Calculated properties

1. hydroxylated α-cristobalite SiO2(101) (single silanols, 4.9 OH/nm²), reaction O-SiH2(NEt2)* + H2O → O-SiH(NEt2)(OH)* + H2 (co-reactant's ligand exchange; following O-H* + SiH2(NEt2)2 → O-SiH2(NEt2)* + HNEt2; the grafted Si is bonded to one O of the surface), 1.63 nm² cell: transition-state theory on HSE06-D3(BJ)//r²SCAN+rVV10 (remark: r2SCAN+rVV10 missed its lab check on barriers; a higher saddle may lie on the way) log10 surface reaction rate constant (s⁻¹, from the adsorbed state, 300 °C) -1.3, log10 surface reaction rate constant (s⁻¹, from the adsorbed state, 400 °C) 0.6